With r2SCAN, we obtain for MoBi7Si8O28 [P1] (remark: the magnetic order is undecided) a highest magnetic moment on any atom of 1.66 μ_B, a Js of 0.06 T and a magnetic energy difference ΔE = E_other − EFM (lowest-energy other order) of 0.0 meV per magnetic atom.
Calculations on Be3Tc [P4/mmm] with r2SCAN (remark: the magnetic order is undecided) yield a highest magnetic moment on any atom of 0.28 μ_B, a Js of 0.00 T, an absolute DOS spin polarization at EF of 0.00 % and a magnetic energy difference ΔE = E_other − EFM (lowest-energy other order) of -3 meV per magnetic atom.
Calculations on Al18Co8Mn9As [C2/m] with r2SCAN yield a highest magnetic moment on any atom of 3.16 μ_B, a Js of 0.58 T, an absolute DOS spin polarization at EF of 20 % and a magnetic energy difference ΔE = E_other − EFM (lowest-energy other order) of 22 meV per magnetic atom.
Calculations on FeHg12Mg3Se16 [I-43m] with r²SCAN+rVV10 (remark: the magnetic order is undecided) yield a highest magnetic moment on any atom of 3.33 μ_B, a Js of 0.00 T and a magnetic energy difference ΔE = E_other − EFM (lowest-energy other order) of -4 meV per magnetic atom.
Calculations on LTT CoLa2O4 with r²SCAN+U yield a highest magnetic moment on any atom of 2.47 μ_B, a Js of 0.00 T and a magnetic energy difference ΔE = E_other − EFM (lowest-energy other order) of -84 meV per magnetic atom. When CoLa2O4 (phase not stated) is measured, the ordered moment is 2.9 μB (single crystal, for Co, same in both magnetic phases, not corrected for zero-point reduction, neutron diffraction).
With r2SCAN, we obtain for AlMnTh [Imma] a highest magnetic moment on any atom of 3.75 μ_B, a Js of 0.00 T, an absolute DOS spin polarization at EF of 0.00 % and a magnetic energy difference ΔE = E_other − EFM (lowest-energy other order) of -72 meV per magnetic atom.
Calculations on Na3GdI6 [C2] with r²SCAN+rVV10 (remark: the magnetic order is undecided) yield a highest magnetic moment on any atom of 7.01 μ_B, a Js of 0.22 T and a magnetic energy difference ΔE = E_other − EFM (lowest-energy other order) of 0.0 meV per magnetic atom.
Calculations on Ni2BaF6 [P-31m] with r²SCAN+U (remark: the magnetic order is undecided) yield a highest magnetic moment on any atom of 1.75 μ_B, a Js of 0.34 T and a magnetic energy difference ΔE = E_other − EFM (lowest-energy other order) of 0.0 meV per magnetic atom.